Calculated properties

Within DFT-PBE, TaTiC2 [P4/mmm, tetragonal] is found to have a D(E) averaged from about 0.2 eV below to about 0.2 eV above E_F of 0.294 states/eV per atom and a Fermi velocity averaged over the Fermi surface of 6.943 10⁵ m/s.